First-principles data

Si, (Ga_Si–Al_Si) defect complex, charge -1, spin 1/2, about C3v symmetry, nucleus: Si with 4 Si at 2.35 to 2.36 Å, 5.83 Å from the atom with the most spin, mean of 3 alike
functional: HSE
remark: the isotropic part lacks core polarization
²⁹Si A-tensor principal component of least magnitude: -7.33 MHz
intermediate-magnitude principal value of the ²⁹Si hyperfine tensor: -7.65 MHz
largest-magnitude principal component of A(²⁹Si): -12.7 MHz